DFT results

r2SCAN predicts that the Hf(Y)–Zr(Y) complex in C-type Y2O3 has a (+2/+1) level relative to the valence band maximum of 4.01 eV and a (+1/0) level relative to the valence band maximum of 4.25 eV.
HSE06 gives Mg vacancy in clinopyroxene MgGeO3 (C2/c) (site 4e at 0 0.73 0.25) a (0/-1) level relative to the valence band maximum of 1.13 eV, a (0/-1) level's depth below the conduction band minimum of 3.46 eV, a (-1/-2) level relative to the valence band maximum of 1.56 eV and a (-1/-2) level's depth below the conduction band minimum of 3.03 eV.
r²SCAN+rVV10 predicts that a random alloy of Sb1.5Rh0.5Se3 (Pnma) (remark: The cell didn't keep the structure that is given, since its atoms moved up to 1.2 Å from their sites, so its values are those of a distorted form) has a heat of mixing of 11.0 meV per atom, a symmetric Margules parameter W of 0.147 eV per shared site, a ρ_calc of 6.10 g/cm³ and a volume expansion relative to Vegard's rule of -0.6 %.
r²SCAN with HSE06 band edges predicts that the point defect Zr(Sc) in MgScGaO4 (Imma) (remark: further charges may be stable) has an unpaired electron number in the q = +1 state of 0.00 and an unpaired electron number in the q = 0 state of 1.